Computed values

According to r2SCAN+rVV10 on rev-vdW-DF2 geometries, an ordered monolayer of the thiol C12H23F3S (R-SH → RS* + ½ H2, R = 12,12,12-trifluorododecyl) on bare Ta(110) surface (1-molecule cell, 4.35 molecules/nm²) (remark: not checked against measurements) has a grafting energy per molecule from the vapour onto the ungrafted surface (favourable when negative) of -4.09 eV and a work function of the unfunctionalized surface of 5.01 eV.

At the rev-vdW-DF2 level, an ordered monolayer of the carboxylic acid C12H24O3 (R-COOH → RCOO* + H*, R = 11-hydroxyundecyl, H* on a surface anion) on bare rutile TiO₂(110) (2-molecule cell, 5.23 molecules/nm²) (remark: not checked against measurements; sensitive to the slab's thickness; not every molecule is bonded to the surface; protons moved, so the layer isn't quite the equation's product) shows a grafting energy per molecule from the vapour onto the ungrafted surface (favourable when negative) of -2.33 eV and a reaction energy per unit area relative to the uncoated surface and gas-phase molecules (negative = favorable) of -12.2 eV/nm².

At the rev-vdW-DF2 level, an ordered monolayer of the amine C4H11N (R-NH2 → RNH2*, R = butyl) on uncovered (101̄0) surface of hexagonal wurtzite-type ZnO (1-molecule cell, 2.98 molecules/nm²) (remark: not checked against measurements) shows a grafting energy per molecule from the vapour onto the ungrafted surface (favourable when negative) of -1.81 eV and a reaction energy per unit area relative to the uncoated surface and gas-phase molecules (negative = favorable) of -5.4 eV/nm².

According to rev-vdW-DF2, an ordered monolayer of the carboxylic acid C12H24O2 (R-COOH → RCOO* + ½ H2, R = undecyl) on bare Au(111) surface (1-molecule cell, 4.58 molecules/nm²) (remark: not checked against measurements; without the herringbone reconstruction) has a grafting energy per molecule from the vapour onto the ungrafted surface (favourable when negative) of -0.59 eV, a reaction energy per unit area relative to the uncoated surface and gas-phase molecules (negative = favorable) of -2.7 eV/nm² and a work function of the unfunctionalized surface of 5.44 eV.

According to BEEF-vdW on rev-vdW-DF2 geometries, an ordered monolayer of C6H6O (R-OH → RO* + ½ H2, R = phenyl) on bare Rh(111) surface (2-molecule cell, 4.6 molecules/nm²) (remark: not checked against measurements) has a grafting energy per molecule from the vapour onto the ungrafted surface (favourable when negative) of 0.02 eV and a work function of the unfunctionalized surface of 5.36 eV.

According to optB88-vdW on rev-vdW-DF2 geometries, an ordered monolayer of the amine C6H7N (R-NH2 → RNH2*, R = phenyl) on bare Cu(110) surface (1-molecule cell, 3.72 molecules/nm²) (remark: not checked against measurements; a thicker slab binds a little more weakly) has a grafting energy per molecule from the vapour onto the ungrafted surface (favourable when negative) of -1.19 eV.

At the BEEF-vdW on rev-vdW-DF2 geometries level, an ordered monolayer of the phosphonic acid C7H9O3P (R-PO(OH)2 → RPO3H* + H*, R = benzyl, H* on a surface anion) on clean monoclinic HfO₂(1̄11) (1-molecule cell, 2.29 molecules/nm²) (remark: not checked against measurements; protons moved, so the layer isn't quite the equation's product) shows a grafting energy per molecule from the vapour onto the ungrafted surface (favourable when negative) of -3.27 eV.

According to BEEF-vdW on rev-vdW-DF2 geometries, an ordered monolayer of the phosphonic acid C11H25O3P (R-PO(OH)2 → RPO3H* + H*, R = undecyl, H* on a surface anion) on bare AlN(10-10) (4.32 molecules per nm², 2 per cell) (remark: not checked against measurements; protons moved, so the layer isn't quite the equation's product; the molecules pull a cation off the surface, and may etch it) has a grafting energy per molecule from the vapour onto the ungrafted surface (favourable when negative) of -5.98 eV.

According to BEEF-vdW on rev-vdW-DF2 geometries, an ordered monolayer of the sulfonic acid C4H10O3S (R-SO3H → RSO3* + ½ H2, R = butyl) on bare Ag(111) surface (2-molecule cell, 3.97 molecules/nm²) (remark: not checked against measurements) has a grafting energy per molecule from the vapour onto the ungrafted surface (favourable when negative) of -0.82 eV and a work function of the unfunctionalized surface of 4.67 eV.

At the BEEF-vdW on rev-vdW-DF2 geometries level, an ordered monolayer of the alkyne C12H5F17 (R-C≡CH → RCC* + ½ H2, R = 1H,1H,2H,2H-perfluorodecyl) on clean RuAl(110) (2-molecule cell, 2.28 molecules/nm²) (remark: not checked against measurements; r2SCAN+rVV10's magnetism here may be an artefact) shows a grafting energy per molecule from the vapour onto the ungrafted surface (favourable when negative) of -2.45 eV and a work function of the unfunctionalized surface of 4.92 eV.

According to r2SCAN+rVV10 on rev-vdW-DF2 geometries, an ordered monolayer of the phosphonic acid C11H26NO3P (R-PO(OH)2 → RPO3H* + ½ H2, R = 11-aminoundecyl) on bare Pt(111) (5 molecules per nm², 1 per cell) (remark: not checked against measurements; includes a rearrangement of the surface) has a grafting energy per molecule from the vapour onto the ungrafted surface (favourable when negative) of -2.03 eV.

According to BEEF-vdW on rev-vdW-DF2 geometries, an ordered monolayer of the amine C4H11N (R-NH2 → RNH2*, R = butyl) on uncoated beta-Ga₂O₃(010) (1-molecule cell, 1.46 molecules/nm²) (remark: not checked against measurements; the uncoated surface has a lower, rebuilt form) has a grafting energy per molecule from the vapour onto the ungrafted surface (favourable when negative) of -1.95 eV.

According to rev-vdW-DF2, an ordered monolayer of the phosphonic acid C18H39O3P (R-PO(OH)2 → RPO3H* + ½ H2, R = octadecyl) on bare Ru(0001) surface (1-molecule cell, 3.17 molecules/nm²) (remark: not checked against measurements) has a grafting energy per molecule from the vapour onto the ungrafted surface (favourable when negative) of -3.38 eV, a reaction energy per unit area relative to the uncoated surface and gas-phase molecules (negative = favorable) of -10.7 eV/nm² and a work function of the unfunctionalized surface of 5.38 eV.

According to BEEF-vdW on rev-vdW-DF2 geometries, an ordered monolayer of the phosphonic acid C4H11O3P (R-PO(OH)2 → RPO3H* + H*, R = butyl, H* on a surface anion) on bare GaN(10-10) (4.06 molecules per nm², 2 per cell) (remark: not checked against measurements; protons moved, so the layer isn't quite the equation's product) has a grafting energy per molecule from the vapour onto the ungrafted surface (favourable when negative) of -4.18 eV.

At the BEEF-vdW on rev-vdW-DF2 geometries level, an ordered monolayer of the carboxylic acid C11H5F17O2 (R-COOH → RCOO* + H*, R = 1H,1H,2H,2H-perfluorodecyl, H* on a surface anion) on bare α-Al2O3(1-102) (3.08 molecules per nm², 3 per cell) (remark: not checked against measurements) shows a grafting energy per molecule from the vapour onto the ungrafted surface (favourable when negative) of -3.43 eV.

At the BEEF-vdW on rev-vdW-DF2 geometries level, an ordered monolayer of the phosphonic acid C18H39O3P (R-PO(OH)2 → RPO3H* + H*, R = octadecyl, H* on a surface anion) on clean monoclinic ZrO₂(001) (2-molecule cell, 2.48 molecules/nm²) (remark: not checked against measurements; the surface may rebuild to a lower form; protons moved, so the layer isn't quite the equation's product; includes a rearrangement of the surface) shows a grafting energy per molecule from the vapour onto the ungrafted surface (favourable when negative) of -3.60 eV.